Relaxed structures from a DFT study of the reaction Rh(cod)(Cp)* + O* → Rh(cyclo[CH2CH2CHCHCH2CHCHCH])(Cp)* + OH* on Rh(211) precovered with 7.9 O per nm²

They can include metastable forms and reference structures, such as a clean host or a free molecule. Learned potentials proposed many of the starting structures, and made any amorphous part.

A slab (O14Rh120), relaxed in rev-vdW-DF2 with the first 60 atoms held:
134
Lattice="13.4753 0 0 -2.6951 13.2031 0 0 0 27.5" pbc="T T F"
Rh 6.738 0 6
Rh -0.27 1.32 6
Rh 6.199 2.641 6
Rh -0.808 3.961 6
Rh 5.66 5.281 6
Rh -1.347 6.601 6
Rh 5.121 7.922 6
Rh -1.887 9.242 6
Rh 4.582 10.562 6
Rh -2.426 11.883 6
Rh 2.156 0.44 6.778
Rh 8.624 1.76 6.778
Rh 1.617 3.081 6.778
Rh 8.085 4.401 6.778
Rh 1.078 5.721 6.778
Rh 7.546 7.042 6.778
Rh 0.539 8.362 6.778
Rh 7.007 9.682 6.778
Rh 0 11.002 6.778
Rh 6.468 12.323 6.778
Rh 11.05 0.88 7.556
Rh 4.043 2.2 7.556
Rh 10.511 3.521 7.556
Rh 3.504 4.841 7.556
Rh 9.972 6.161 7.556
Rh 2.965 7.482 7.556
Rh 9.433 8.802 7.556
Rh 2.426 10.122 7.556
Rh 8.894 11.443 7.556
Rh 1.887 12.763 7.556
Rh 0 0 8.334
Rh 6.468 1.32 8.334
Rh -0.539 2.641 8.334
Rh 5.929 3.961 8.334
Rh -1.078 5.281 8.334
Rh 5.39 6.601 8.334
Rh -1.617 7.922 8.334
Rh 4.851 9.242 8.334
Rh -2.156 10.562 8.334
Rh 4.312 11.883 8.334
Rh 8.894 0.44 9.112
Rh 1.887 1.76 9.112
Rh 8.355 3.081 9.112
Rh 1.347 4.401 9.112
Rh 7.816 5.721 9.112
Rh 0.808 7.042 9.112
Rh 7.277 8.362 9.112
Rh 0.27 9.682 9.112
Rh 6.738 11.002 9.112
Rh -0.269 12.323 9.112
Rh 4.312 0.88 9.89
Rh 10.78 2.2 9.89
Rh 3.773 3.521 9.89
Rh 10.241 4.841 9.89
Rh 3.234 6.161 9.89
Rh 9.702 7.482 9.89
Rh 2.695 8.802 9.89
Rh 9.163 10.122 9.89
Rh 2.156 11.443 9.89
Rh 8.624 12.763 9.89
Rh 6.182 2.651 10.638
Rh 12.668 3.947 10.64
Rh 5.655 5.299 10.624
Rh 5.114 7.934 10.617
Rh 11.58 9.217 10.646
Rh 11.045 11.87 10.618
Rh 6.711 0.023 10.678
Rh 13.196 1.291 10.672
Rh 12.121 6.576 10.685
Rh 4.563 10.581 10.654
Rh 2.12 0.418 11.431
Rh 8.583 1.761 11.449
Rh 1.617 3.071 11.386
Rh 8.082 4.411 11.374
Rh 0.54 8.348 11.362
Rh 6.972 9.713 11.446
Rh -0.024 10.983 11.409
Rh 6.449 12.339 11.409
Rh 1.059 5.694 11.465
Rh 7.525 7.045 11.451
Rh 3.527 4.843 12.146
Rh 11.027 0.898 12.175
Rh 4.022 2.198 12.188
Rh 10.503 3.536 12.183
Rh 9.968 6.182 12.164
Rh 2.945 7.484 12.179
Rh 9.43 8.805 12.159
Rh 2.407 10.114 12.193
Rh 8.86 11.446 12.175
Rh 1.875 12.736 12.163
Rh 11.303 10.486 12.934
Rh -0.51 2.549 12.991
Rh 5.904 4.059 12.962
Rh 5.363 6.671 12.986
Rh 4.824 9.242 12.973
Rh 4.223 11.9 13.044
Rh 6.403 1.403 13.083
Rh -1.032 5.181 13.08
Rh 11.82 7.861 13.101
Rh 10.784 13.086 13.064
Rh 1.931 1.669 13.749
Rh 8.364 3.151 13.739
Rh 7.153 8.438 13.743
Rh 0.218 9.613 13.712
Rh -0.271 12.223 13.719
Rh 8.803 0.559 13.833
Rh 0.864 7.027 13.774
Rh 6.68 11.056 13.843
Rh 1.439 4.38 13.858
Rh 7.734 5.827 13.857
Rh 3.327 6.187 14.45
Rh 9.661 7.625 14.527
Rh 2.846 8.706 14.535
Rh 4.245 0.68 14.63
Rh 10.878 2.531 14.639
O 0.603 2.745 14.639
Rh 4.002 3.348 14.628
O 6.969 4.187 14.637
Rh 10.198 5.062 14.589
Rh 9.319 10.276 14.607
O -0.511 8.07 14.731
Rh 2.094 11.297 14.661
O 5.248 12.161 14.682
Rh 8.651 13.098 14.655
O 10.326 12.081 14.763
O 5.518 2.066 14.875
O 11.885 4.221 14.852
O 8.286 8.789 15.324
O 9.95 1.022 15.401
O 2.772 4.598 15.429
O 7.862 11.405 15.434
O 8.874 6.074 15.506
O 0.64 12.402 15.48
O 2.911 10.037 15.813
